DFT results

Within PET-OMat-S+D3(BJ) (machine-learned potential), a neutral Zn monovacancy (6-fold site) in orthorhombic Zn2TiO4 [Imma, orthorhombic] (28-atom supercell, elemental reference states) is found to have a formation energy E_f of 4.55 eV.